Calculated properties

Compound, Space group, Case, Functional, Remark, Result
"HfO2 (monoclinic, (001) orientation) on SiO2 (amorphous)", -, O atom (bonded to 1 Si at 1.71 Å and 2 Hf at 2.07 to 2.16 Å; 3.0 Å from the defect's centre; 0.2 Å into the monoclinic HfO2 from the interface) at interstitial H (charge +1; 2.2 Å into the amorphous SiO2 from the interface) in a stack, PBEsol ΔSCF on HSE06 geometries, atoms' shifts narrowly missed their lab check; one small model of the interface; includes a wider rearrangement of the stack, "ΔBE of O 1s (reference: mean line inside monoclinic HfO2, defect absent) 1.15 eV; O 1s binding energy shift due to initial-state effects, taking as reference the mean line inside the defect-free monoclinic HfO2 layer 0.64 eV; screening part of the O 1s XPS chemical shift, measured from the mean line position within the monoclinic HfO2 with the defect absent 0.51 eV"
Ga-Zn-O in the amorphous phase (Ga:Zn at. ratio 5:1), -, "Zn atom (bonded to 4 O; 3.34 Å from the defect) at an O vacancy holding one H (charge +1; as H on metal; the missing O was bonded to 3 Ga; nearest metals Ga at 2.0 Å, Ga at 2.4 Å, Ga at 2.5 Å, Ga at 3.1 Å and Zn at 3.5 Å)", r²SCAN, such values missed their lab check; a learned potential made the glass, C_Q(⁶⁷Zn) 38.6 MHz; η_Q 0.82
diamond cubic silicon, -, "Au(Si)–F(i) pair, charge +1, spin 1/2, about Cs symmetry, nucleus: Si with 3 Si at 2.33 to 2.36 Å and 1 Au at 2.44 Å, 4.18 Å from the atom with the most spin, mean of 2 alike", r2SCAN on HSE06 geometries, -, ∫(ρ↑ − ρ↓) dV over the atom's Voronoi cell 0.078 electrons
cubic aluminum, "Fm-3m, no. 225", Mo_Al at the unstable stacking fault along the 1/6[11-2] slip path on (111), PBEsol on r2SCAN geometries, not checked against measurements; the reference site may not be converged, "ΔE_seg (site adjacent to the fault plane, nearest position, negative = segregation favored) 0.183 eV; ΔE_seg (most favorable site near the fault, negative = segregation favored) -0.018 eV"
hydroxylated alpha-Al2O3 (0001) surface with 15.3 bridging OH groups per square nanometre, -, "reaction O-SiMe3* + AlMe3 → O-AlMe2* + SiMe4 (inhibitor's displacement; following O-H* + SiMe3(NMe2) → O-SiMe3* + HNMe2; the grafted Si is bonded to one O of the surface), 1.37 nm² simulation cell", rev-vdW-DF2//r2SCAN+rVV10, not checked against measurements; other bonds change too, energy change on going from the separated reactants to the separated products -1.04 eV; reaction energy excluding product desorption (separated reactants to adsorbed products) -1.48 eV; desorption energy E_des (gaseous product) 0.44 eV
"W-doped antipolar o-Hf0.5Zr0.5O2 (Pbca) with 12.5% W and 6.25% compensating vacancies, both as fractions of the cation sites", -, "cell and ions relaxed to zero stress, single Zr14Hf12W4O64 SQS cell", LDA, not checked against measurements; the polar phase is strongly distorted, "energy difference from the polar Pca2_1 phase, E − E(Pca2_1) -19.3 meV per formula unit"
gaseous VCl4, -, name: vanadium tetrachloride, ωB97M-V//ωB97X-D3(BJ), not checked against measurements, EA_v 3.73 eV
the reaction CH3C(C)(CH3)NH2* → CH3C(C)CH3* + NH2* on Rh(111), -, -, harmonic transition-state theory on r2SCAN+rVV10//rev-vdW-DF2, the same calculation in rev-vdW-DF2 missed its lab check on barriers; the slab's lower magnetic state isn't used, log10 k_fwd (s⁻¹) at 200 °C 3.5; log10 k_fwd (s⁻¹) at 300 °C 5.5; log10 k_fwd (s⁻¹) at 400 °C 6.9; base-10 logarithm of the per-site reverse rate constant in s⁻¹ at 300 °C and unit coverages 1.3